{"formula": "H-covered In0.5Ga0.5P(001)-2×2", "case": "reaction H(g) + H* → H2(g) (abstraction by a radical) at a surface P atom, one H on each dimer, 1.28 nm² cell", "xc": "r2SCAN+rVV10", "remark": "not checked against measurements; one random arrangement of the alloy", "overall reaction energy, from separated reactants to separated products [eV]": -1.35}
{"formula": "the reaction CO* → C* + O* on Ru/Si-terminated CsCl-type RuSi(110)", "xc": "rev-vdW-DF2", "remark": "not checked against measurements", "reaction energy E_rxn, non-interacting separate adsorbates [eV]": 0.97}
{"formula": "Ti(0001) + 3.4 Br nm⁻² (terrace)", "case": "etch step *TiBr + *Br → TiBr2(g) (the Ti is an adatom, and takes Br from the terrace), surface unit cell of 1.19 nm²", "xc": "r2SCAN+rVV10", "remark": "not checked against measurements; r2SCAN+rVV10's magnetism here may be an artefact", "reaction energy with the adsorbed products as the final state [eV]": 0.01}
{"formula": "reaction Ir(C2H4)2(acac)* + H* → Ir(C2H4)2* + Hacac* on Ir(111)", "case": "Hacac: acetylacetone (enol), acac: acetylacetonate", "xc": "rev-vdW-DF2", "remark": "this method puts whole depositions too far uphill", "reaction energy E_rxn, non-interacting separate adsorbates [eV]": -0.41}
{"formula": "clean ruthenium (0001) surface", "case": "reaction HfCp2Cl2 → Hf(C5H5)2Cl* + Cl* (HfCp2Cl2 = dichlorobis(cyclopentadienyl)hafnium) at a full inhibitor layer of acetylacetone (enol) (bound by Hacac → C5H7O2* + ½ H2; 2.5 per nm²), 1.57 nm² surface unit cell", "xc": "r2SCAN+rVV10", "remark": "not checked against measurements; other bonds change too; the inhibitors move aside, over an unknown barrier", "ΔE_r for forming the adsorbed products from the non-interacting reactants [eV]": -0.51}
{"formula": "the reaction TaBr5* + SiCl3* → TaBr4* + SiBrCl3* on Si-terminated TaSi2(10-12)", "xc": "optB88-vdW//rev-vdW-DF2", "remark": "this method puts whole depositions too far uphill", "reaction energy E_rxn, non-interacting separate adsorbates [eV]": 0.33}
{"formula": "bond scission of adsorbed CH3NH that gives CH2NH* and H* on nickel (111)", "xc": "r2SCAN+rVV10//rev-vdW-DF2", "remark": "not checked against measurements", "reaction energy E_rxn, non-interacting separate adsorbates [eV]": -0.02}
{"formula": "the reaction SiHCl2* → SiHCl* + Cl* on Ni/Si-terminated NiSi(111)", "xc": "RPBE//rev-vdW-DF2", "remark": "not checked against measurements", "reaction energy E_rxn, non-interacting separate adsorbates [eV]": -0.53}
{"formula": "bare monoclinic ZrO2(-111)", "case": "reaction Hf(NEtMe)4 → Hf(NEtMe)3* + NEtMe* (dissociative adsorption), surface cell area 1.33 nm²", "xc": "HSE06-D3(BJ)//r2SCAN+rVV10", "remark": "not checked against measurements", "reaction energy with the separated reactants as the zero of energy, to the product [eV]": -3.24, "reaction energy for the lowest-energy site found, from separated reactants to product [eV]": -4.34}
{"formula": "Cu2O(100) with 5.6×10¹⁴ cm⁻² bridging OH (copper native oxide model)", "case": "reaction [C5H7O2]* + Hf(NMe2)4 → NMe2* + [C5H7O2]Hf(NMe2)3* (Hf(NMe2)4 = tetrakis(dimethylamido)hafnium) at a full inhibitor layer of acetylacetone (enol) (bound by Hacac + OH* → C5H7O2* + H2O; 2.8 per nm²), 1.43 nm² surface unit cell", "xc": "rev-vdW-DF2//r2SCAN+rVV10", "remark": "not checked against measurements; a surface atom is drawn up, over an unknown barrier; in the adsorbed product the ligand only bridges to the surface", "ΔE_r for forming the adsorbed products from the non-interacting reactants [eV]": 0.19}
{"formula": "a-HfO2 with an OH site density of 6.7 sites/nm²", "case": "reaction [C2H3O2]* + HfCl4 → Cl* + [C2H3O2]HfCl3* at a full inhibitor layer of acetic acid (bound by AcOH + OH* → C2H3O2* + H2O; 6.7 per nm²), less one molecule per cell,, 1.19 nm² surface unit cell", "xc": "optB88-vdW//r2SCAN+rVV10", "remark": "not checked against measurements; in the adsorbed product the ligand only bridges to the surface; one patch of a glass that a learned potential made", "ΔE_r for forming the adsorbed products from the non-interacting reactants [eV]": -1.46}
{"formula": "Si(100) (2×1) reconstructed surface with every dimer atom capped by one Cl", "case": "reaction AsH3 → AsH2* + H* (opening one of the surface's Si-Si bonds), 1.18 nm² surface unit cell", "xc": "HSE06-D3(BJ)//r2SCAN+rVV10", "remark": "not checked against measurements", "ΔE_r for forming the adsorbed products from the non-interacting reactants [eV]": 0.15}
{"formula": "clean tungsten (110) surface", "case": "reaction Hf(NMe2)4 → Hf(NMe2)3* + NMe2* (Hf(NMe2)4 = tetrakis(dimethylamido)hafnium) at a full inhibitor layer of diethyl sulfide (bound by Et2S → C2H5S* + C2H5*; 2.7 per nm²), less one molecule per cell,, 1.48 nm² surface unit cell", "xc": "r2SCAN+rVV10", "remark": "not checked against measurements; the inhibitors move aside, over an unknown barrier", "ΔE_r for forming the adsorbed products from the non-interacting reactants [eV]": -0.61}
{"formula": "the reaction Sc(cyclo[CCHCHCHCH])* → Sc* + cyclo[CCHCHCHCH]* on Al/Sc-terminated Al3Sc(111)", "xc": "optB88-vdW//rev-vdW-DF2", "remark": "this method puts whole depositions too far uphill", "reaction energy E_rxn, non-interacting separate adsorbates [eV]": 1.21}
{"formula": "the reaction H2* → 2 H* on Rh(211)", "xc": "rev-vdW-DF2", "remark": "not checked against measurements", "reaction energy E_rxn, non-interacting separate adsorbates [eV]": -0.54}
{"formula": "a-Si3N4 with 4.3 NH2/nm² and 4.3 NH/nm²", "case": "reaction N-H* + Mo(NMe2)4 → N-Mo(NMe2)3* + HNMe2 (Mo(NMe2)4 = tetrakis(dimethylamido)molybdenum), 1.16 nm² surface unit cell", "xc": "HSE06-D3(BJ)//r2SCAN+rVV10", "remark": "not checked against measurements; a structure isn't fully relaxed; its edge-sharing tetrahedra may be unusually reactive; one patch of a glass that a learned potential made; the gaseous product is hardly bound there; the slab has a lower form", "ΔE_r for forming the adsorbed products from the non-interacting reactants [eV]": -0.43}
{"formula": "reaction AlCl* → Al* + Cl* on Al/Ni-terminated NiAl(110) precovered with 10.7 O per nm²", "case": "0.94 nm² surface supercell", "xc": "r2SCAN+rVV10//rev-vdW-DF2", "remark": "this method puts whole depositions too far uphill; the surface itself rearranges", "reaction energy E_rxn, non-interacting separate adsorbates [eV]": 1.26}
{"formula": "bare TiN(100)", "case": "reaction MoO2Cl2 → MoO2Cl* + Cl* at a full inhibitor layer of pyridine (bound by pyridine → C5H4N* + ½ H2; 4.5 per nm²), less one molecule per cell,, 1.78 nm² cell", "xc": "r2SCAN+rVV10", "remark": "not checked against measurements", "ΔE_r for forming the adsorbed products from the non-interacting reactants [eV]": -2.12}
{"formula": "reaction TiBr4* + Si* → TiBr3* + SiBr* on Si-terminated C54-TiSi2(111)", "xc": "optB88-vdW//rev-vdW-DF2", "remark": "this method puts whole depositions too far uphill; the surface itself rearranges", "reaction energy E_rxn, non-interacting separate adsorbates [eV]": -0.03}
{"formula": "dissociation of SiHCH3* into SiCH3* and H* on Si-terminated hexagonal MoSi2(10-11)", "xc": "r2SCAN+rVV10//rev-vdW-DF2", "remark": "not checked against measurements", "reaction energy E_rxn, non-interacting separate adsorbates [eV]": -0.59}
{"formula": "SiHOH* → OH* + SiH* on Mo(111)", "xc": "rev-vdW-DF2", "remark": "not checked against measurements", "reaction energy E_rxn, non-interacting separate adsorbates [eV]": -0.26}
{"formula": "amorphous phase of Si2N2O", "case": "reaction Si-N + H2 → Si-H + H-N of one molecule with one Si-N bond, minimum over the sampled bonds of this type", "xc": "r2SCAN+rVV10", "remark": "this method missed its lab check on reaction energies; a learned potential made the glass", "product-state energy with the free molecule plus empty glass as the zero of energy (negative = more stable) [eV]": -0.72}
{"formula": "reaction AlH(Me-amd)* → Al(Me-amd)* + H* on Al-terminated θ-CuAl2(001)", "case": "Me-amd: N,N'-dimethylacetamidinate", "xc": "optB88-vdW//rev-vdW-DF2", "remark": "this method puts whole depositions too far uphill", "reaction energy E_rxn, non-interacting separate adsorbates [eV]": 0.33}
{"formula": "amorphous Al2O3 with 7.2 OH per nm²", "case": "reaction Mo(MeCp)(CO)2(NO) → Mo(MeCp)(CO)(NO)* + CO (Mo(MeCp)(CO)2(NO) = dicarbonyl(methylcyclopentadienyl)(nitrosyl)molybdenum) at a full inhibitor layer of (dimethylamino)trimethylsilane (bound by SiMe3(NMe2) + H* → SiC3H9* + C2H7N; 2.7 per nm²), less one molecule per cell,, 1.11 nm² cell", "xc": "rev-vdW-DF2//r2SCAN+rVV10", "remark": "not checked against measurements; one patch of a glass that a learned potential made; the slab has a lower form", "ΔE_r for forming the adsorbed products from the non-interacting reactants [eV]": -0.30, "energy of the separated products relative to the separated reactants [eV]": 0.04}